Calculated properties

- reaction RuI2(CO)(g) → RuI2(g) + CO(g): CCSD(T)//ωB97X-D3(BJ) (remark: not checked against measurements) bond dissociation energy (BDE) at 0 K 1.51 eV
- gas-phase dissociation GeMeI3 → GeI3 + CH3: PBE0-D3(BJ)//ωB97X-D3(BJ) (remark: not checked against measurements) bond dissociation energy (BDE) at 0 K 2.86 eV
- reaction MoF3(NH2)(g) → MoF3(g) + NH2(g): CCSD(T)//ωB97X-D3(BJ) (remark: not checked against measurements) bond dissociation energy (BDE) at 0 K 2.87 eV
- the gas-phase dissociation BiMe → Bi + CH3: CCSD(T)//ωB97X-D3(BJ) (remark: not checked against measurements) bond dissociation energy (BDE) at 0 K 1.65 eV
- gas-phase AsClBr fragmenting into AsCl and atomic bromine: PBE0-D3(BJ)//ωB97X-D3(BJ) (remark: not checked against measurements) bond dissociation energy (BDE) at 0 K 2.69 eV
- gas-phase dissociation SiF2(OMe) → SiF(OMe) + F: PBE0-D3(BJ)//ωB97X-D3(BJ) (remark: not checked against measurements) bond dissociation energy (BDE) at 0 K 4.49 eV
- reaction Mo(C4H6)(CO)3(g) → Mo(C4H6)(CO)2(g) + CO(g), ligand: butadiene: ωB97M-V//ωB97X-D3(BJ) (remark: not checked against measurements) bond dissociation energy (BDE) at 0 K 1.73 eV
- the gas-phase dissociation GeCl2Br2 → GeCl2Br + Br: PBE0-D3(BJ)//ωB97X-D3(BJ) (remark: not checked against measurements) bond dissociation energy (BDE) at 0 K 3.10 eV
- the gas-phase dissociation GeH2(vinyl) → GeH(vinyl) + H: B2GP-PLYP-D3(BJ)//ωB97X-D3(BJ) (remark: not checked against measurements) bond dissociation energy (BDE) at 0 K 2.25 eV
- the gas-phase dissociation Ir(allyl)(CO) → Ir(allyl) + CO: CCSD(T)//ωB97X-D3(BJ) (remark: not checked against measurements) bond dissociation energy (BDE) at 0 K 2.45 eV
- gas-phase dissociation Hf(SiMe3)(OMe)3 → Hf(SiMe3)(OMe)2 + OCH3: r²SCAN-D4//ωB97X-D3(BJ) (remark: not checked against measurements) bond dissociation energy (BDE) at 0 K 5.29 eV
- gas-phase InI3 fragmenting into InI2 and atomic iodine: r²SCAN-D4//ωB97X-D3(BJ) (remark: not checked against measurements) bond dissociation energy (BDE) at 0 K 2.49 eV
- the gas-phase dissociation Ni(CO)(CNMe) → Ni(CO) + CNMe, CNMe: methyl isocyanide: PBE0-D3(BJ)//ωB97X-D3(BJ) (remark: not checked against measurements) bond dissociation energy (BDE) at 0 K 2.12 eV
- gas-phase dissociation HfF(NMe2)3 → HfF(NMe2)2 + NMe2: PBE0-D3(BJ)//ωB97X-D3(BJ) (remark: not checked against measurements) bond dissociation energy (BDE) at 0 K 3.92 eV
- gas-phase dissociation SiCl2(NHtBu) → SiCl2 + NHtBu: B2GP-PLYP-D3(BJ)//ωB97X-D3(BJ) (remark: not checked against measurements) bond dissociation energy (BDE) at 0 K 2.62 eV
- gas-phase dissociation AuCl(CNMe) → Au(CNMe) + Cl, CNMe: methyl isocyanide: ωB97M-V//ωB97X-D3(BJ) (remark: not checked against measurements) bond dissociation energy (BDE) at 0 K 4.80 eV
- gas-phase dissociation RuMeCl3 → RuMeCl2 + Cl: CCSD(T)//ωB97X-D3(BJ) (remark: not checked against measurements; some of this molecule's thresholds have a large triples correction; a ground state's spin is unsure) bond dissociation energy (BDE) at 0 K 2.48 eV
- gas-phase AsOBr2 fragmenting into AsOBr and atomic bromine: r²SCAN-D4//ωB97X-D3(BJ) (remark: not checked against measurements) bond dissociation energy (BDE) at 0 K 1.11 eV
- gas-phase CrO2Cl2 fragmenting into CrO2Cl and atomic chlorine: PBE0-D3(BJ)//ωB97X-D3(BJ) (remark: not checked against measurements; the double hybrid and the other functionals disagree) bond dissociation energy (BDE) at 0 K 2.91 eV
- gas-phase dissociation CuCp(CNMe) → CuCp + CNMe, CNMe: methyl isocyanide: ωB97M-V//ωB97X-D3(BJ) (remark: not checked against measurements) bond dissociation energy (BDE) at 0 K 2.01 eV
- gas-phase dissociation BH2Ph → BHPh + H: PBE0-D3(BJ)//ωB97X-D3(BJ) (remark: not checked against measurements) bond dissociation energy (BDE) at 0 K 4.33 eV
- the gas-phase dissociation Hthd → (CH3)3CC(OH)CHCO + tBu, parent molecule: 2,2,6,6-tetramethyl-3,5-heptanedione (enol): r²SCAN-D4//ωB97X-D3(BJ) (remark: not checked against measurements) bond dissociation energy (BDE) at 0 K 3.23 eV
- gas-phase dissociation IrMeCl2 → IrCl2 + CH3: B2GP-PLYP-D3(BJ)//ωB97X-D3(BJ) (remark: not checked against measurements) bond dissociation energy (BDE) at 0 K 2.38 eV
- gas-phase SnH2(CF3) fragmenting into SnH(CF3) and atomic hydrogen: PBE0-D3(BJ)//ωB97X-D3(BJ) (remark: not checked against measurements) bond dissociation energy (BDE) at 0 K 1.89 eV